Simulation summary

| compound | system | theory | remark | result |
|---|---|---|---|---|
| 5-layer stack of BN in Ab Bc Ab Ca Ac stacking | stacking written from the bottom layer up, anion sites capitalized | r2SCAN+rVV10 | not checked against measurements | change in average atomic-site electrostatic potential from layer 4 to layer 5 (numbered from the bottom up) -27.0 mV; interlayer electron transfer from layer 4 up to layer 5 0.15 ×10¹² cm⁻² |
| 3C-silicon carbide | Si-site Au (Au_Si), charge q = 0, 2S = 3, n_def = 1×10²⁰ cm⁻³ | r2SCAN + T-matrix and Boltzmann transport | this method missed its lab check; leaves out scattering by the defect's spin or reorientation | average inverse relaxation time for phonon-defect scattering at 2 THz (force-constant change ΔK only) 0.073 ns⁻¹; average inverse relaxation time for phonon-defect scattering at 3 THz (force-constant change ΔK only) 0.43 ns⁻¹; average inverse relaxation time for phonon-defect scattering at 4 THz (force-constant change ΔK only) 1.8 ns⁻¹; average inverse relaxation time for phonon-defect scattering at 6 THz (force-constant change ΔK only) 30 ns⁻¹; average inverse relaxation time for phonon-defect scattering at 8 THz (force-constant change ΔK only) 140 ns⁻¹; average inverse relaxation time for phonon-defect scattering at 12 THz (force-constant change ΔK only) 81 ns⁻¹ |